Q: What does r2SCAN+D3(BJ) give for Sn2PtS3Se3 (P3m1) (+1.6% (0001) biaxial strain)?
A: The energy relative to the unstrained cell is 5.693 meV/atom and the mean in-plane stress, positive in tension is 2.461 GPa.